Calculations on In2PSb (space group R3m) with PET-MAD-S 1.6 (machine-learned potential) (remark: without LO-TO splitting) yield a highest zone-center phonon frequency of 318 cm-1.

With GGA-PBEsol, we obtain for Sc3Sb2 (space group R-3m) (remark: without LO-TO splitting) a highest zone-center phonon frequency of 287 cm-1.

With r2SCAN meta-GGA, we obtain for W5Ag (space group Cmmm) (+2% biaxial strain in the (001) plane) (remark: without LO-TO splitting) a highest zone-center phonon frequency of 202 cm-1.

With rev-vdW-DF2, we obtain for GaInNAs (space group Pmn21) (remark: without LO-TO splitting) a highest zone-center phonon frequency of 552 cm-1.

With MACE-MPA-0 (machine-learned potential), we obtain for Mn2CoAl (space group F-43m) (-0.5% uniaxial strain along [001]) (remark: without LO-TO splitting) a highest zone-center phonon frequency of 279 cm-1.

Calculations on SrSn2 (space group I41/amd) with vdW-DF2 (remark: without LO-TO splitting) yield a highest zone-center phonon frequency of 130 cm-1.

Calculations on IrBiTe (space group P213) with GGA-PBEsol (remark: without LO-TO splitting) yield a highest zone-center phonon frequency of 188 cm-1.

With r2SCAN meta-GGA, we obtain for Sn4S5 (space group I4/m) (-1.2% biaxial strain in the (110) plane) (remark: without LO-TO splitting) a highest zone-center phonon frequency of 205 cm-1.

With HSE06 hybrid DFT, we obtain for Nb3TiC4 (space group Cmmm) (remark: without LO-TO splitting) a highest zone-center phonon frequency of 723 cm-1.

With rVV10, we obtain for PbCdSe2 (space group R3m) (on the lattice of PbHgSe2) (remark: without LO-TO splitting) a highest zone-center phonon frequency of 166 cm-1.

With r2SCAN meta-GGA, we obtain for Sr3CaSe8 (space group P2) (+0.8% uniaxial strain along [001]) (remark: without LO-TO splitting) a highest zone-center phonon frequency of 249 cm-1.

Calculations on RbKAg2Se2 (space group P-3m1) with optPBE-vdW (remark: without LO-TO splitting) yield a highest zone-center phonon frequency of 139 cm-1.

With vdW-DF2, we obtain for TiSi2S6 (space group P-31m) (remark: without LO-TO splitting) a highest zone-center phonon frequency of 348 cm-1.

With GGA-PBEsol, we obtain for TaGaSeCl4 (space group C2) (remark: without LO-TO splitting) a highest zone-center phonon frequency of 356 cm-1.

Calculations on K2HgSnSe4 (space group I-42m) (+3% biaxial strain in the (001) plane) with HSE06 hybrid DFT (remark: without LO-TO splitting) yield a highest zone-center phonon frequency of 242 cm-1.

With SevenNet-l3i5 (machine-learned potential), we obtain for HfNb2C3 (space group P-3m1) (remark: without LO-TO splitting) a highest zone-center phonon frequency of 585 cm-1.

With GGA-PBEsol, we obtain for TaSi2 (space group Cmcm) (remark: without LO-TO splitting) a highest zone-center phonon frequency of 441 cm-1.

With HSE06 hybrid DFT, we obtain for CaCu2SiS4 (space group I-42m) (remark: without LO-TO splitting) a highest zone-center phonon frequency of 523 cm-1.

With HSE06 hybrid DFT, we obtain for In2Ga3P2As3 (space group Imm2) (+2% biaxial strain in the (001) plane, other dimensions held) (remark: without LO-TO splitting) a highest zone-center phonon frequency of 337 cm-1.

With GGA-PBEsol, we obtain for GaAlS2Se (space group Cm) (+1% biaxial strain in the (100) plane) (remark: without LO-TO splitting) a highest zone-center phonon frequency of 484 cm-1.

Calculations on epsilon-Ti2N (-0.75% uniaxial strain along [110]) with HSE06 hybrid DFT (remark: without LO-TO splitting) yield a highest zone-center phonon frequency of 665 cm-1.

With r²SCAN+D3(BJ), we obtain for AlSiS (space group R-3m) (at 4 GPa) (remark: without LO-TO splitting) a highest zone-center phonon frequency of 550 cm-1.

With MACE-MPA-0 (machine-learned potential), we obtain for ZrVNb2N4 (space group P3m1) (remark: without LO-TO splitting) a highest zone-center phonon frequency of 606 cm-1.

With rVV10, we obtain for WV3S8 (space group P-6m2) (remark: without LO-TO splitting) a highest zone-center phonon frequency of 410 cm-1.

Calculations on BaNi3O4 (space group Cmmm) with GGA-PBEsol (remark: without LO-TO splitting) yield a highest zone-center phonon frequency of 611 cm-1.

Calculations on In6NP2As3 (space group P3m1) with GGA-PBEsol (remark: without LO-TO splitting) yield a highest zone-center phonon frequency of 487 cm-1.

With SevenNet-0+D3(BJ) (machine-learned potential), we obtain for MgAcSiBr (space group R-3m) (remark: without LO-TO splitting) a highest zone-center phonon frequency of 281 cm-1.

Calculations on Ca2PbSb2 (space group Immm) with MACE-MPA-0 (machine-learned potential) (remark: without LO-TO splitting) yield a highest zone-center phonon frequency of 162 cm-1.

Experimentally, unstrained HfO2 (monoclinic, P21/c) has a highest zone-centre phonon of 774 cm⁻¹ (highest Raman-active mode, Raman spectroscopy). With DFT-LDA, we obtain for tetragonal HfO2 (+5.4% shear strain between [001] and [110]) (remark: without LO-TO splitting) a highest zone-center phonon frequency of 679 cm-1.

Calculations on CuAgHgSnS4 (space group I-4) (+2.25% biaxial strain in the (001) plane) with r2SCAN meta-GGA (remark: without LO-TO splitting) yield a highest zone-center phonon frequency of 325 cm-1.

With r2SCAN meta-GGA, we obtain for CuSn (space group P6/mmm) (remark: without LO-TO splitting) a highest zone-center phonon frequency of 193 cm-1.

With optPBE-vdW, we obtain for CaSn2 (space group P-3m1) (+4.5% uniaxial strain along [11-20], other dimensions held) (remark: without LO-TO splitting) a highest zone-center phonon frequency of 147 cm-1.